{"compound": "pristine Al(111) after an uptake of 29.0 F atoms nm⁻²", "system": "recoil ejection of Al from the surface, kick along the outward normal to the Al atom, which has 6 Al-F and 3 Al-Al bonds to the surface and lies 0.98 Å below the highest atom, 0.83 nm² cell at 0 K, one trajectory after a recoil of 22.91 eV", "method": "r2SCAN molecular dynamics", "backward pull on the Al atom 4.28 fs into the trajectory [eV/Å]": 7.74, "backward pull on the Al atom 8.94 fs into the trajectory [eV/Å]": 2.50, "backward pull on the Al atom 13.04 fs into the trajectory [eV/Å]": 0.77, "backward pull on the Al atom 18.05 fs into the trajectory [eV/Å]": 4.25, "backward pull on the Al atom 22.48 fs into the trajectory [eV/Å]": 6.26, "backward pull on the Al atom 28.44 fs into the trajectory [eV/Å]": 5.04}